First-principles data

Formula  Case  Functional  Remark  Result
monoclinic HfO2(-111) bearing 2.3 terminal OH, 2.3 bridging OH and 2.3 H2O per nm² (hydroxylated)  reaction O-H* + MoO2Cl2 → O-MoO2Cl* + HCl (first ligand exchange), lateral cell size 1.31 nm²  r2SCAN+rVV10  other bonds change too; the saddle covers only part of the step; charges from the smooth valence density  q_Bader(reacting O) at the TS -1.26 e; q_Bader(reacting H) at the TS 0.63 e; q_Bader(reacting Mo) at the TS 2.63 e; q_Bader(reacting Cl) at the TS -0.72 e
OH-terminated α-cristobalite SiO2(101) with 4.9 OH nm⁻² as single silanols  reaction O-H* + B(NMe2)3 → O-B(NMe2)2* + HNMe2 (first ligand exchange), lateral cell size 1.63 nm²  r2SCAN+rVV10  charges from the smooth valence density  q_Bader(reacting O) at the TS -1.53 e; q_Bader(reacting H) at the TS 0.49 e; q_Bader(reacting B) at the TS 2.23 e; q_Bader(reacting N) at the TS -1.34 e
hydroxylated α-Al2O3(0001) surface with 15.3 nm⁻² of bridging OH  reaction O-H* + O-Al(iBu)2* → (O)2Al(iBu)* + isobutane (later ligand exchange; following O-H* + Al(iBu)3 → O-Al(iBu)2* + isobutane; the grafted Al is bonded to one O and one OH of the surface), lateral cell size 1.37 nm²  r2SCAN+rVV10  charges from the smooth valence density  q_Bader(reacting O) at the TS -1.54 e; q_Bader(reacting H) at the TS 0.37 e; q_Bader(reacting Al) at the TS 2.39 e; q_Bader(reacting C) at the TS -0.51 e
fully Si–OH terminated 4H-SiC(0001) surface  reaction O-H* + SiH3(NiPr2) → O-SiH3* + HNiPr2 (first ligand exchange), lateral cell area of 0.98 nm²  r2SCAN+rVV10  on the hexagonally stacked one of this polytype's two terraces  net Bader charge of the reacting O atom at the saddle point -1.54 e; net Bader charge of the reacting H atom at the saddle point 0.57 e; net Bader charge of the reacting Si atom at the saddle point 2.87 e; net Bader charge of the reacting N atom at the saddle point -1.40 e